DFT results

r²SCAN predicts that Pt9Ga3B4 [P-62c] has an interband ε2 (0.5 eV) of 42, an interband ε2 (0.75 eV) of 33, an interband ε2 (1 eV) of 31, an interband ε2 (1.25 eV) of 32, an interband ε2 (1.5 eV) of 21 and an interband ε2 (2 eV) of 18. r²SCAN predicts that tetragonal Al<sub>4</sub>Fe<sub>8</sub>Y [#139] has an absorption of a small sphere in water (400 to 700 nm) of 18 μm²/μm³ and an absorption of a small sphere in water (700 to 1350 nm) of 3.8 μm²/μm³. r2SCAN+rVV10 predicts that C6H4LiNO3 [C2/c] has a mean Bader basin volume (Li) of 3.1 Å³, a mean Bader basin volume (C) of 10.0 Å³, a mean Bader basin volume (O) of 17.0 Å³, a mean Bader basin volume (N) of 9.0 Å³ and a mean Bader basin volume (H) of 5.7 Å³. r²SCAN predicts that monoclinic In<sub>7</sub>Ag<sub>4</sub>Ba<sub>3</sub> [#12] has an electrons per atom (filled shells, In 5p) of 2.4 and a band centre from the Fermi level (filled shells, In 5p) of -2.40 eV. r²SCAN predicts that Y2NiSe [Cmcm] has a width of hyperbolic range of 0.00 eV and a mean interband ε2 from 800 to 2500 nm of 26. r²SCAN gives YIrC [P42/mmc] a calculated band gap with spin-orbit coupling of 0.00 eV. r2SCAN+rVV10 gives tetragonal Al<sub>2</sub>RaSe<sub>4</sub> [#97] an electron density of states mass of 0.30 m_e, an effective density of conduction states at 300 K of 4.1e+18 per cm³, a distance to the next conduction band of 0.56 eV, a hole mass of 1.6 m_e, a hole density of states mass of 2.7 m_e and an effective density of valence states at 300 K of 1.1e+20 per cm³. r2SCAN+U+rVV10 gives triclinic C<sub>2</sub>H<sub>14</sub>CuF<sub>8</sub>N<sub>2</sub>O<sub>4</sub>V<sub>2</sub> [#2] a Curie Weiss temperature of -32 K. r²SCAN predicts that Pd4AlSn [Pnma] has a field gradient Vzz (Al) of -0.75 ×10²¹ V/m², a field gradient's asymmetry (Al) of 0.03, a quadrupole coupling size (Al) of 2.66 MHz, a highest NQR line (Al) of 0.797 MHz, a field gradient Vzz (Sn) of 13.8 ×10²¹ V/m² and a field gradient's asymmetry (Sn) of 0.35. r2SCAN shifted to the HSE06 gap + spin-orbit coupling gives monoclinic BiLiBr<sub>4</sub> [#12] a calculated onset above band gap of 0.17 eV, an onset of direct absorption at 10 per μm of 2.80 eV, a direct absorption at 589 nm of 0.00 per μm and an efficiency of an ideal solar cell 0.5 μm thick by direct absorption of 11.9 %. r2SCAN+rVV10 predicts that RbC4O3SF9 [P21/c] has a field gradient Vzz (Rb) of 5.21 ×10²¹ V/m², a field gradient's asymmetry (Rb) of 0.29, a quadrupole coupling size (Rb) of 16.8 MHz, a highest NQR line (Rb) of 8.51 MHz, a field gradient Vzz (S) of 2.11 ×10²¹ V/m² and a field gradient's asymmetry (S) of 0.07. r2SCAN+U gives tetragonal MoZrO<sub>4</sub> [#141] a gap slope with pressure of 0.8 meV/GPa, a calculated gap slope with log volume of -0.21 eV, a calculated least direct gap slope with log volume of -1.13 eV, a log moment slope with log volume of 0.32 and a hydrostatic bulk modulus of 270 GPa. r²SCAN predicts that tetragonal Zn<sub>2</sub>PdZr<sub>2</sub> [#127] has a mean Bader charge (Zr) of 1.47 e, a mean Bader charge (Pd) of -1.17 e and a mean Bader charge (Zn) of -0.89 e. r2SCAN+rVV10 gives tetragonal K<sub>2</sub>Rb<sub>2</sub>OI<sub>2</sub> [#139] a distance to the next valence band of 0.00 eV. r²SCAN gives monoclinic Sn<sub>2</sub>AgLa<sub>8</sub> [#12] a calculated band gap with spin-orbit coupling of 0.00 eV. r2SCAN+U predicts that trigonal PuNiPbO<sub>6</sub> [#163] has a nearest neighbours (Ni–O) of 2.05 Å, a nearest neighbours (Pu–O) of 2.06 Å and a nearest neighbours (Pb–O) of 2.20 Å. HSE06 predicts that TaW2Se2S4 [P3m1] has a sizes of the largest moments within atomic spheres (Ta) of 0.36 μB. r2SCAN+rVV10 predicts that tetragonal Y<sub>5</sub>CTe<sub>4</sub> [#79] has an elastic constant (C16) of -8.4 GPa. r²SCAN gives rhombohedral AlAu<sub>6</sub>MgBa<sub>2</sub> [#166] an elastic constant (C11) of 100 GPa, an elastic constant (C12) of 50.0 GPa, an elastic constant (C13) of 45.8 GPa, an elastic constant (C33) of 78.4 GPa, an elastic constant (C44) of 10.5 GPa and an elastic constant (C14) of -6.1 GPa. r²SCAN gives monoclinic Co<sub>4</sub>Ti<sub>3</sub>As<sub>4</sub> [#6] a nearest neighbours (Co–As) of 2.28 Å and a nearest neighbours (Ti–As) of 2.54 Å. r²SCAN predicts that LaZnC [C2/m] has a states at the Fermi level of 0.76 per eV per atom. r²SCAN predicts that Sr4CaAg [C2/c] has a mean Bader basin volume (Sr) of 36.4 Å³, a mean Bader basin volume (Ca) of 80.1 Å³ and a mean Bader basin volume (Ag) of 51.1 Å³. r²SCAN predicts that trigonal CoSrIO<sub>6</sub> [#149] has an electron mass (in the ab plane) of 2.4 m_e and an electron mass (along c) of 16 m_e. r2SCAN+rVV10 gives tetragonal TcLiO<sub>2</sub>F<sub>4</sub> [#113] a nearest neighbours (Tc–O) of 1.66 Å, a nearest neighbours (Tc–F) of 1.87 Å and a nearest neighbours (Li–F) of 1.97 Å. r²SCAN gives Ca3Pt2Au [Cmmm] a shear modulus of 31.0 GPa, a Young's modulus of 81.1 GPa, a Poisson ratio of 0.31, a density of 9.01 g/cm³, a hydrostatic bulk modulus of 69.6 GPa and a universal anisotropy index of 0.06. r²SCAN gives monoclinic Rb<sub>3</sub>AsF<sub>6</sub>Cl<sub>2</sub> [#12] an electron mass (along b) of 0.97 m_e, an electron mass (at 10° from c) of 1.1 m_e and an electron mass (at 10° from the normal to the bc plane) of 1.2 m_e. r²SCAN predicts that Nb2MnSi3 [P63/mmc] has a quadrupole coupling size (Mn) of 34.2 MHz, a highest NQR line (Mn) of 10.3 MHz, a field gradient Vzz (Si) of -3.93 ×10²¹ V/m² and a field gradient's asymmetry (Si) of 0.12. r²SCAN predicts that monoclinic HfCoCsS<sub>3</sub> [#11] has an energy above hull of 0.0 meV/atom, a cohesive energy of 4.88 eV/atom, a density of 5.26 g/cm³ and a formation energy with spin-orbit coupling of -1.436 eV/atom. r²SCAN predicts that triclinic IrSrF<sub>6</sub> [#2] has a bulk over shear modulus of 1.92, a longitudinal sound speed of 3.74 km/s, a transverse sound speed of 2.07 km/s, a mean sound speed of 2.31 km/s, a Debye temperature of 293 K and a minimum lattice thermal conductivity of 0.80 W/(m K). r²SCAN predicts that tetragonal Ir<sub>4</sub>FeY<sub>2</sub>Si<sub>3</sub> [#115] has a shear modulus of 68.7 GPa, a Young's modulus of 184 GPa, a Poisson ratio of 0.34, a density of 10.9 g/cm³, a hydrostatic bulk modulus of 189 GPa and a universal anisotropy index of 0.21. r²SCAN predicts that Co4NiRhIr2 [P4/mmm] has an elastic constant (C11) of 315 GPa, an elastic constant (C12) of 174 GPa, an elastic constant (C13) of 199 GPa, an elastic constant (C33) of 315 GPa, an elastic constant (C44) of 147 GPa and an elastic constant (C66) of 153 GPa. r²SCAN gives monoclinic Ti<sub>2</sub>PaLi<sub>2</sub>S<sub>6</sub> [#12] a formation energy of -1.7 eV/atom.